First-principles data

PBEsol gives F-doped Σ5 (210)[001] symmetric tilt grain boundary of bcc Mo (0.89 nm² per solute atom) (remark: the same calculation in r2SCAN missed its lab check) a ΔE_seg for the most stable segregation site, bulk Mo substitutional reference (negative = attractive) of -2.51 eV.